Calculated properties

Task: estimate the r2SCAN+rVV10 result for orthorhombic YAlSe3 (space group Cmc2_1, No. 36).
Answer: bulk-to-shear modulus ratio 2.08, longitudinal elastic wave velocity (v_l) 3.46 km/s, shear sound velocity 1.87 km/s, average speed of sound 2.09 km/s, T_D 207 K and minimum lattice thermal conductivity 0.44 W/(m·K)

Q: What does r2SCAN give for hexagonal DyNi4B (space group P6/mmm, No. 191)?
A: The hyperbolic window width is 0.00 eV and the interband ε_2 averaged over 800–2500 nm is 46.